Computed values

[r2SCAN on r2SCAN+rVV10 geometries] pristine Ru(0001), C atom (bonded to 2 O and C) of intact adsorbed EtCOOH, coverage 0.99 per nm²: Bader charge of C (ground state) = 1.55 e, Bader charge of C (with the core hole, counting its charge) = 0.36 e, adsorbate's gain of Bader electrons with the core hole (which overstates the charge transfer) = 0.91
[r2SCAN on r2SCAN+rVV10 geometries] bare C54-phase TiSi2(001), C atom (bonded to H and 2 C; one of 4 alike) of intact adsorbed CoCp2, coverage 0.64 per nm² (remark: the thin slab distorts; the surface is metastable, as it has a lower form; partly dissociated, with a bond stretched by over 18%): Bader charge of C (ground state) = -0.07 e, range of the initial-state C 1s shifts over the like atoms (highest less lowest) = 0.32 eV